Calculated properties

Q: What does HSEsol give for a film, in (110) orientation, of Ta5W4Ru (thickness ≈ 9 Å)?
A: The calculated bandgap is 0.00 eV.